Calculated properties

| compound | symmetry | theory | calculated band gap by G0W0 [eV] |
|---|---|---|---|
| CaAlGeN3 | P21 | G₀W₀@r²SCAN | 5.03 |
| K₄Ba₈SbAs₃O₄ | Pm | G₀W₀@r²SCAN | 1.65 |
| lead tellurate | C2/c | G₀W₀@r²SCAN | 3.81 |
| thallium chromium rhenium oxide (TlCrReO₈) | P3̄ | G₀W₀@r²SCAN | 3.82 |